{"compound": "Ca₄Cl₃FAt₄", "space_group": "I4̄2m", "method": "mBEEF", "calculated VBM–CBM gap [eV]": 3.96}
{"compound": "NbTaCN", "space_group": "P31m", "method": "rev-vdW-DF2", "calculated VBM–CBM gap [eV]": 0.00}
{"compound": "NaCl-type yttrium antimonide", "method": "HSE12s", "calculated VBM–CBM gap [eV]": 0.00}
{"compound": "SrZnCuGe2", "space_group": "I-4m2", "method": "r2SCAN meta-GGA", "calculated VBM–CBM gap [eV]": 0.00}
{"compound": "CdZn₂STe₂", "space_group": "I4̄m2", "system": "+3% [001] uniaxial strain", "method": "DD-PBE0", "calculated VBM–CBM gap [eV]": 1.52}
{"compound": "ordered Si₀.₅Ge₀.₅", "space_group": "Pmma", "method": "HISS", "calculated VBM–CBM gap [eV]": 1.15, "experiment": "Si0.5Ge0.5 (alloy, amorphous): optical gap = 1.45 eV (film, hydrogenated a-Si,Ge:H, about 50 at.% Ge, glow discharge, Tauc plot)"}
{"compound": "Ni₂SnPbO₆", "space_group": "R3", "method": "HISS", "calculated VBM–CBM gap [eV]": 3.20}
{"compound": "CdTiO₃ (cadmium titanate)", "space_group": "R3c", "method": "HSE06 hybrid DFT", "calculated VBM–CBM gap [eV]": 3.94, "experiment": "CdTiO3 (phase not stated): band gap = 2.8 eV"}
{"compound": "Ta5Mo3", "space_group": "P4/mmm", "method": "HSEsol+SOC", "calculated VBM–CBM gap [eV]": 0.00}
{"compound": "CdN₆", "space_group": "C2", "method": "r²SCAN+SOC", "calculated VBM–CBM gap [eV]": 2.68}
{"compound": "Ra₂ZnWO₆", "space_group": "Fm3̄m", "method": "HSE06 hybrid DFT", "calculated VBM–CBM gap [eV]": 4.55}
{"compound": "B₅N₂P₂As", "space_group": "Imm2", "method": "HSE06 hybrid DFT", "calculated VBM–CBM gap [eV]": 1.65}